{"formula": "Hg4S2SeTe", "sg": "R3m", "xc": "LDA+U", "cell volume per atom [Å³ per atom]": 27.7}
{"formula": "SrRh3Ga2", "sg": "P6/mmm", "xc": "AM05", "heat of formation [eV/atom]": -0.60}
{"formula": "Zn4BeS5", "sg": "I-4m2", "xc": "B1WC", "calculated E_gap [eV]": 3.59}
{"formula": "Ir4Ti", "sg": "I4/m", "xc": "GGA-PBEsol", "cell volume per atom [Å³ per atom]": 14.2}
{"formula": "LaBa3O4", "sg": "C2/m", "xc": "r²SCAN", "shortest La–neighbor distance in the first coordination shell [Å]": 2.502, "maximum first-shell bond length around lanthanum [Å]": 2.526}
{"formula": "Cd2Si2P3Sb", "sg": "C2", "case": "in the unit cell of Cd2Si2P3As", "xc": "GGA-PBEsol", "lowest Γ-point phonon frequency excluding acoustic modes (imaginary reported as negative) [cm⁻¹]": 42.00}
{"formula": "AgAu2Al", "sg": "Cm", "xc": "LDA", "electronic DOS in a window of about ±0.2 eV centered on the Fermi energy [states/eV per atom]": 0.233, "avg. Fermi velocity v_F [10⁵ m/s]": 9.411}
{"formula": "Ag2ZnSiO4", "sg": "I-42m", "xc": "MN15-L", "m_e* [m₀]": 0.32}
{"formula": "GaIn5Te4", "sg": "C2/m", "xc": "r²SCAN", "ρ [g/cm^3]": 6.392, "mean distance to the closest neighbouring atom [Å]": 3.056, "lattice parameter along the a axis [Å]": 18.54, "unit-cell parameter b [Å]": 4.334, "c-axis lattice parameter [Å]": 7.534, "cell angle beta (conventional cell) [°]": 97.73}
{"formula": "In2Sc2YN5", "sg": "Cm", "xc": "r²SCAN", "static ε_r": 46.9}
{"formula": "Zn5S2Se2Te", "sg": "Imm2", "xc": "PET-MAD-S 1.6 (machine-learned potential)", "cell volume per atom [Å³ per atom]": 22.5}
{"formula": "SnCuPtZr", "sg": "F-43m", "xc": "HSE", "lowest Γ-point phonon frequency excluding acoustic modes (imaginary reported as negative) [cm⁻¹]": 96.42}
{"formula": "ZnK2MgH6", "sg": "Fm-3m", "xc": "r2SCAN+D4", "calculated E_gap [eV]": 0.96}
{"formula": "TlPF4", "sg": "C2", "xc": "GGA-PBEsol", "average high-frequency dielectric constant": 2.650, "directionally averaged long-wavelength refractive index": 1.628}
{"formula": "Sn2SiC", "sg": "P3m1", "xc": "r²SCAN", "cell volume per atom [Å³ per atom]": 19.5}
{"formula": "HgCd5Te6", "sg": "P31m", "xc": "GGA-PBEsol", "cell volume per atom [Å³ per atom]": 34.2}
{"formula": "Pb2TeCl2", "sg": "P-3m1", "xc": "GGA-PBEsol", "lowest Γ-point phonon frequency excluding acoustic modes (imaginary reported as negative) [cm⁻¹]": 45.37, "average high-frequency dielectric constant": 8.923, "directionally averaged lattice thermal conductivity κ_L at 300 K [W/m·K]": 0.645, "phonon thermal conductivity perpendicular to the c-axis at 300 K [W/m·K]": 0.721, "lattice thermal conductivity in the c direction at 300 K [W/m·K]": 0.494, "direction-averaged lattice contribution to the thermal conductivity at 300 K with every element isotopically pure [W/m·K]": 0.645}
{"formula": "Al2Au3Sc", "sg": "P4/mmm", "xc": "OFR2", "electronic DOS in a window of about ±0.2 eV centered on the Fermi energy [states/eV per atom]": 0.366}
{"formula": "B4PAsSb2", "sg": "I-42m", "xc": "HSE12", "calculated minimum direct band gap [eV]": 1.581}
{"formula": "MnGeF6", "sg": "P-1", "xc": "PET-OMat-S (machine-learned potential)", "incompressibility [GPa]": 22}
{"formula": "Cu2Mo", "sg": "P6/mmm", "xc": "EAM (force field)", "lowest Γ-point phonon frequency excluding acoustic modes (imaginary reported as negative) [cm⁻¹]": -51.88}
{"formula": "ScLuB2O6", "sg": "R-3", "xc": "PET-OMAD-S (machine-learned potential)", "incompressibility [GPa]": 132}
{"formula": "InNi2La", "sg": "R-3m", "xc": "MS-PBEl", "calculated E_gap [eV]": 0.00}
{"formula": "Ga2AuCu3Ca4", "sg": "Cm", "case": "biaxial ε_∥ = +1%, (001) plane", "xc": "GGA-PBEsol", "remark": "without LO-TO splitting", "maximum zone-center phonon frequency (no LO-TO splitting) [cm⁻¹]": 207}